Within PET-MAD-S 1.6 (machine-learned potential), Nb4RhCu (Cmmm) is found to have a lowest optical phonon at the zone centre (negative if imaginary) of 38.77 cm⁻¹.
Sc2FeCo3 (R-3m) was studied in TM, where its density of states within about 0.2 eV of the Fermi level equals 0.702 states/eV per atom, its spin polarisation near the Fermi level equals -31.94 % and its largest spin moment on one atom equals 2.240 μB.
Within PET-MAD-S 1.6 (machine-learned potential), NbInF3 (Pm-3m) is found to have a lowest optical phonon at the zone centre (negative if imaginary) of -50.23 cm⁻¹.
C4H12Br4FeAs (F-43m) (at 2 GPa) was studied in HSEsol, where its calculated band gap equals 2.9 eV.
Within HSE06, RbNa2TcO4 (I-4) is found to have a volume of 17 Å³/atom.
boron nitride (Fmm2) was studied in GFN1-xTB (tight binding), where its electron effective mass equals 0.95 m_e.
CrPSiO (Pmc21) (all spins aligned parallel) was studied in r²SCAN, where its density of states within about 0.4 eV of the Fermi level equals 0.312 states/eV per atom, its spin polarisation near the Fermi level equals 1.59 % and its largest spin moment on one atom equals 3.599 μB.
MnAu6Ag2 (C2/m) (+2.4% biaxial strain in the (100) plane, other dimensions held) was studied in PBEsol, where its density of states within about 0.2 eV of the Fermi level equals 0.314 states/eV per atom, its spin polarisation near the Fermi level equals -4.44 %, its largest spin moment on one atom equals 4.153 μB, its energy relative to the unstrained cell equals 18.40 meV/atom and its mean in-plane stress, positive in tension equals 6.871 GPa.
Within HSE06+D3(BJ), In2Ga2Te3S3 (Cm) is found to have a calculated smallest direct gap of 0.976 eV.
Within PBEsol, Ba3NbO5 (Immm) is found to have a density of states within about 0.2 eV of the Fermi level of 0.452 states/eV per atom.
IrNi3Cu3Al (R3m) was studied in PBEsol, where its volume equals 12 Å³/atom.
Hg3Zn5S6Se2 (P3m1) (+1.6% biaxial strain in the (0001) plane) was studied in HSE06, where its calculated band gap equals 0.8 eV.